ordered ScNbFeSi₀.₅Ge₁.₅ (Cm), under biaxial strain of -1.5% in the (100) plane by DFT (PBEsol) -> density of states within about 0.2 eV of the Fermi energy 0.693 states/eV per atom, strain energy 6.007 meV per atom, average in-plane stress (tensile positive) -4.237 GPa
Br₃RbZr (P6₃/mmc) by rev-vdW-DF2 -> density of states within about 0.2 eV of the Fermi energy 0.572 states/eV per atom